First-principles data

According to MVS, a (010)-oriented Al2InP2As surface (Cm) (8.0-Å-thick slab) has an ionisation energy of 6.09 eV. According to rev-vdW-DF2, the (010) surface of ZrPdSn (Pnma) (9.0 Å film) (remark: doubtful: it includes the strain energy of another functional's geometry) has a γ_surf of 1.46 J/m^2. At the DFT (PBEsol) level, Li3PSe4 (Pmn2_1) shows a B0 of 27 GPa. According to r2SCAN+rVV10, a neutral Ge-on-Ti antisite (15-fold site) in Ti3GeN (Cmcm) (30-atom cell, from the pure elements) has an E_f of 4.03 eV. According to r2SCAN+rVV10, a neutral Ti vacancy defect (v_Ti) (site 1 of 2) in Pt3Ti3GeSi2 (Imm2) (relative to the pure elements, supercell of 36 atoms) has an E_f of 4.76 eV. At the hybrid DFT (HSE06) level, the (110) surface of RuB (I41md) (5.0 Å film) shows a density of electronic states g(E) within roughly 0.2 eV on either side of the Fermi level of 0.257 states/eV per atom. According to PBEsol+SOC, a 2D form of titanium chloride TiCl3 has a work function Φ of 5.12 eV. At the revTPSS level, SrCs2Ge2Se4 (C2/m) (remark: doubtful: it includes the strain energy of another functional's geometry) shows a formation energy of -1.07 eV/atom. At the DFT (r2SCAN) level, the (001) surface of zirconium nitride Zr4N5 (C2/m) (6.8-Å-thick slab) shows an average nearest-neighbor distance of 2.103 Å, a slab thickness d between the centres of the outermost atoms of 5.005 Å and a shortest interatomic distance of 2.049 Å. According to DFT (PBEsol), a neutral Sb-on-Sc antisite defect (Sb_Sc) (next to 3 S and 3 Sb) in Sc4SbS3 (P6_3/mmc) (48 atoms per supercell) has a density of electronic states g(E) within roughly 0.4 eV on either side of the Fermi level of 0.469 states/eV per atom. According to HSE03, a neutral Co vacancy defect (v_Co) (next to 6 Co, 2 Mo, 1 Ni and 3 Ta) in Ta2MoCo8Ni intermetallic (P3m1) (36 atoms per supercell) has a maximum site-projected spin moment of 2.040 Bohr magnetons. According to PET-OMat-S (machine-learned potential), Fe substituting for V in HfTi3VN5 (R3m) (1 in 4) has a ΔE_sub of 2.13 eV. At the DFT (r2SCAN) level, a thin film exposing the (110) face of ScAuZnAl intermetallic (film thickness ~9 Å) shows a computed band-gap energy of 0.00 eV. At the DFT (PBEsol) level, Ruddlesden-Popper Sr3Fe2O6 (I4/mmm) (remark: not the ground state) shows a density of electronic states g(E) within roughly 0.4 eV on either side of the Fermi level of 0.417 states/eV per atom, a spin polarisation in the vicinity of the Fermi level of -62.21 % and a maximum site-projected spin moment of 3.182 Bohr magnetons. At the hybrid DFT (HSE06) level, the chromium nitride Cr3N2 (R-3c) shows a density of electronic states g(E) within roughly 0.4 eV on either side of the Fermi level of 0.603 states/eV per atom. At the SevenNet-0 (machine-learned potential) level, CuIn (P4/mmm) (remark: doubtful: it relaxed to a cell whose proportions differ from the given one's by over 8%) shows a VRH shear modulus G of 3.73 GPa, an E_Hill of 11.03 GPa, an elastic tensor component C11 of 80.48 GPa, an elastic tensor component C12 of 78.83 GPa, an elastic tensor component C13 of 77.63 GPa and an elastic tensor component C33 of 88.43 GPa.